When SiH₂Cl₂ on the bare Si(111) (2×2) adatom–rest-atom surface (coverage 0.65 per nm², reacted: split into SiH2Cl (on Si) and Cl (on Si), 1 Si-Cl bond opened) is calculated with ωB97M-V//r2SCAN+rVV10 (remark: the same calculation in r2SCAN+rVV10 missed its lab check; other products may be lower), the adsorption energy of the reacted state relative to the gas-phase molecule (negative if exothermic) is -2.32 eV.
When aniline adsorbed on bare β-Si3N4(10-10) (coverage 0.76 per nm², reacted: split into C6H6N (on Si) and H (on N), 1 N-H bond opened) is calculated with ωB97M-V//r2SCAN+rVV10 (remark: not checked against measurements; other products may be lower), the adsorption energy of the reacted state relative to the gas-phase molecule (negative if exothermic) is -4.74 eV.
We ran HSE06-D3//r2SCAN+rVV10 on CF₂ on a GaN(10-10) slab terminated by one OH per top Ga atom and one H per top N atom (coverage 1.01 per nm², reacted: CHOF2 (with OH from the surface, on Ga)) (remark: not checked against measurements; other products may be lower) and found that its adsorption energy of the reacted state relative to the gas-phase molecule (negative if exothermic) is -2.22 eV.